At the PET-OMat-S (machine-learned potential) level, AlNi2Cu3 (P6/mmm) shows a lowest optical phonon at the zone centre (negative if imaginary) of -98.93 cm⁻¹.
At the PBEsol level, SrO$_{2}$ (Cmcm) shows a lowest optical phonon at the zone centre (negative if imaginary) of 100.6 cm⁻¹, a mean electronic relative permittivity of 2.865 and a long-wavelength refractive index (mean over directions) of 1.693.
According to r²SCAN, TiGeSi$_{2}$O$_{8}$ (Immm) (+1.6% biaxial strain in the (001) plane, other dimensions held) has a lowest optical phonon at the zone centre (negative if imaginary) of 126.9 cm⁻¹, a mean electronic relative permittivity of 4.454 and a long-wavelength refractive index (mean over directions) of 2.111.
According to r²SCAN, wurtzite CdSe (P6$_{3}$mc) (+0.75% uniaxial strain along [11-20]) has a lowest optical phonon at the zone centre (negative if imaginary) of 33.96 cm⁻¹.
According to PET-MAD-S 1.6 (machine-learned potential), Sr$_{2}$RuGa (R3m) (+1.5% biaxial strain in the (0001) plane, other dimensions held) has a lowest optical phonon at the zone centre (negative if imaginary) of 77.14 cm⁻¹.
At the rigid-ion Morse (force field) level, ZnTiO3 (Cmc21) (remark: doubtful: it relaxed to a cell whose proportions differ from the given one's by over 8%) shows a lowest optical phonon at the zone centre (negative if imaginary) of 65.06 cm⁻¹.
At the PET-OMAD-S (machine-learned potential) level, AgMg$_{2}$AlSe$_{4}$ (I$\bar{4}$2m) shows a lowest optical phonon at the zone centre (negative if imaginary) of 45.56 cm⁻¹, a mean lattice thermal conductivity at 300 K of 2.518 W/(m K), a lattice thermal conductivity across the c axis at 300 K of 2.542 W/(m K), a lattice thermal conductivity along the c axis at 300 K of 2.470 W/(m K) and a mean lattice thermal conductivity at 300 K with a single isotope of each element of 2.547 W/(m K).
According to PET-MAD-S 1.6 (machine-learned potential), CaMgZnAl (F$\bar{4}$3m) has a lowest optical phonon at the zone centre (negative if imaginary) of 99.95 cm⁻¹.